Calculated properties

1. gas-phase In(NH₂)₂⁺ production via e⁻ + In(NH₂)₃ → In(NH₂)₂⁺ + NH₂ + 2e⁻: PBE0-D3(BJ)//ωB97X-D3(BJ) (remark: not checked against measurements) thermochemical threshold Eth(0 K) 9.55 eV
2. SH⁻ + Al DEA channel of gaseous Al(SH): PBE0-D3(BJ)//ωB97X-D3(BJ) (remark: not checked against measurements) thermochemical threshold Eth(0 K) 1.64 eV
3. dissociative electron ionisation of isolated Ni(PF₃) (products: Ni⁺, PF₃, 2 e⁻): CCSD(T)//ωB97X-D3(BJ) (remark: not checked against measurements; a large triples correction) thermochemical threshold Eth(0 K) 9.38 eV
4. CrF⁺ + F + 2e⁻ channel in electron ionization of gaseous CrF₂: CCSD(T)//ωB97X-D3(BJ) (remark: not checked against measurements) thermochemical threshold Eth(0 K) 13.28 eV
5. gas-phase dissociative electron attachment e⁻ + SiH(NMe2) → Si(NMe2) + H⁻: B2GP-PLYP-D3(BJ)//ωB97X-D3(BJ) (remark: not checked against measurements) thermochemical threshold Eth(0 K) 2.61 eV
6. the gas-phase dissociative ionization e⁻ + GaH2(NHtBu) → GaH(NHtBu) + H⁺ + 2 e⁻: B2GP-PLYP-D3(BJ)//ωB97X-D3(BJ) (remark: not checked against measurements) thermochemical threshold Eth(0 K) 16.96 eV
7. gas-phase electron-impact dissociative ionization TiO(OH)₂ + e⁻ → OH⁺ + TiO(OH) + 2e⁻: PBE0-D3(BJ)//ωB97X-D3(BJ) (remark: not checked against measurements) thermochemical threshold Eth(0 K) 18.10 eV
8. gas-phase dissociative electron attachment e⁻ + InCl(NMe2) → In(NMe2) + Cl⁻: B2GP-PLYP-D3(BJ)//ωB97X-D3(BJ) (remark: not checked against measurements) thermochemical threshold Eth(0 K) -1.15 eV
9. the gas-phase dissociative ionization e⁻ + MoCp2H2 → MoCp2H⁺ + H + 2 e⁻: PBE0-D3(BJ)//ωB97X-D3(BJ) (remark: not checked against measurements) thermochemical threshold Eth(0 K) 8.69 eV
10. gas-phase dissociative electron attachment e⁻ + GaMe2(O2CH) → GaMe(O2CH)⁻ + CH3: r2SCAN-D4//ωB97X-D3(BJ) (remark: not checked against measurements) thermochemical threshold Eth(0 K) 1.56 eV
11. the gas-phase dissociative electron attachment e⁻ + MoH(CO)3 → MoH(CO)2⁻ + CO: PBE0-D3(BJ)//ωB97X-D3(BJ) (remark: not checked against measurements; a ground state's spin is unsure) thermochemical threshold Eth(0 K) 0.04 eV
12. gas-phase dissociative ionization e⁻ + Hf(NMe2)(OH)2 → Hf(NMe2)(OH) + OH⁺ + 2 e⁻: r2SCAN-D4//ωB97X-D3(BJ) (remark: not checked against measurements) thermochemical threshold Eth(0 K) 18.85 eV
13. the gas-phase dissociative ionization e⁻ + InH2(AsH3) → InH2 + AsH3⁺ + 2 e⁻: ωB97M-V//ωB97X-D3(BJ) (remark: not checked against measurements) thermochemical threshold Eth(0 K) 9.94 eV
14. gas-phase dissociative electron attachment e⁻ + CuCp(OH) → CuCp⁻ + OH: ωB97M-V//ωB97X-D3(BJ) (remark: not checked against measurements; the double hybrid and the other functionals disagree; a structure keeps a stray imaginary mode) thermochemical threshold Eth(0 K) 2.11 eV
15. Ta⁺ + Br⁻ ion-pair channel in gas-phase electron–TaBr collisions: B2GP-PLYP-D3(BJ)//ωB97X-D3(BJ) (remark: not checked against measurements; includes a large, rough spin-orbit shift; a ground state's spin is unsure; spin-contaminated; an atom's spin-orbit lowering may be too small) thermochemical threshold Eth(0 K) 7.97 eV
16. the gas-phase ion-pair formation e⁻ + MoO2Cl(NEtMe) → MoOCl(NEtMe)⁺ + O⁻ + e⁻: r2SCAN-D4//ωB97X-D3(BJ) (remark: not checked against measurements) thermochemical threshold Eth(0 K) 12.42 eV
17. gas-phase dissociative ionization e⁻ + MoCl3(NMe2) → MoCl2(NMe2) + Cl⁺ + 2 e⁻: B2GP-PLYP-D3(BJ)//ωB97X-D3(BJ) (remark: not checked against measurements) thermochemical threshold Eth(0 K) 16.40 eV
18. gas-phase EI fragmentation pathway AlClI + e⁻ → AlCl + I⁺ + 2e⁻: r2SCAN-D4//ωB97X-D3(BJ) (remark: not checked against measurements) thermochemical threshold Eth(0 K) 12.30 eV
19. dissociative electron attachment to gas-phase SbH₂(SH) forming SH⁻ and SbH₂: PBE0-D3(BJ)//ωB97X-D3(BJ) (remark: not checked against measurements) thermochemical threshold Eth(0 K) 0.33 eV
20. the gas-phase dissociative electron attachment e⁻ + SbHBr → SbBr⁻ + H: B2GP-PLYP-D3(BJ)//ωB97X-D3(BJ) (remark: not checked against measurements) thermochemical threshold Eth(0 K) 0.89 eV
21. the gas-phase dissociative ionization e⁻ + NbO2Br → NbOBr⁺ + O + 2 e⁻: CCSD(T)//ωB97X-D3(BJ) (remark: not checked against measurements; some of this molecule's thresholds have a large triples correction) thermochemical threshold Eth(0 K) 14.63 eV
22. gas-phase dissociative ionization e⁻ + MoO2MeCl → Mo(O)MeCl + O⁺ + 2 e⁻: ωB97M-V//ωB97X-D3(BJ) (remark: not checked against measurements) thermochemical threshold Eth(0 K) 19.94 eV
23. gas-phase dissociative electron attachment e⁻ + ZnMe(NCO) → Zn(NCO) + CH3⁻: r2SCAN-D4//ωB97X-D3(BJ) (remark: not checked against measurements) thermochemical threshold Eth(0 K) 3.25 eV
24. gas-phase ion-pair formation e⁻ + HNMe2 → NHMe⁺ (rearranged) + CH3⁻ + e⁻, parent molecule: dimethylamine: B2GP-PLYP-D3(BJ)//ωB97X-D3(BJ) (remark: not checked against measurements) thermochemical threshold Eth(0 K) 9.34 eV